{"compound": "amorphous HfO2 with 6.7 OH per nm²", "system": "I atom (in I3Si; bonded to Si; one of 3 alike) of reacted SiI4 (split into I3Si (on O) and I (on Hf)), coverage 0.84 per nm²", "method": "r2SCAN+rVV10", "remark": "one small patch, and a learned potential made the glass; other products may be lower", "r(I-Si) [angstrom]": 2.45, "vertical offset Δz from the highest non-H atom of the pre-adsorption surface [angstrom]": 0.1}